First-principles data

According to r²SCAN, Ba2U2O7(001) (Imma) (remark: with the NH3 split) has an E_ads (NH3, metal/metalloid ion site) of -1.78 eV.

According to r2SCAN+U, TaMo2O6(110) (P42nm) has an E_ads (NH3, metal/metalloid ion site) of -1.53 eV.

According to r²SCAN, HgInAlO4(110) (Imma) has an E_ads (NH3, metal/metalloid ion site) of -0.94 eV.

At the r²SCAN level, Sr2FeTaO6(001) (P21/c) shows an E_ads (NH3, metal/metalloid ion site) of -1.29 eV.

At the r2SCAN+U level, BiCrO3(100) (Pnma) shows an E_ads (NH3, metal/metalloid ion site) of -1.21 eV.

According to r2SCAN+U, Ca3V2O7(010) (Cmc21) has an E_ads (NH3, metal/metalloid ion site) of -0.74 eV.

At the r²SCAN level, InAlO3(10-10) (P63/mmc) shows an E_ads (NH3, metal/metalloid ion site) of -1.21 eV.

At the r2SCAN+U level, the (051) surface of CaV4O6 (P21/m) (remark: with the NH3 split) shows an E_ads (NH3, metal/metalloid ion site) of -1.93 eV.

At the r2SCAN+U level, orthorhombic CaVO3(100) (on: cation) shows an E_ads (NH3, metal/metalloid ion site) of -0.95 eV.

At the r²SCAN level, the (010) surface of HfVO4 (C2/m) (on: cation) shows an E_ads (NH3, metal/metalloid ion site) of -1.22 eV.

According to r²SCAN, Gd2TiO5(100) (Pnma) (on: cation) has an E_ads (NH3, metal/metalloid ion site) of -1.16 eV.

According to r2SCAN+U, the (110) surface of spinel ZnFe2O4 (Fd-3m) (on: cation) has an E_ads (NH3, metal/metalloid ion site) of -1.66 eV.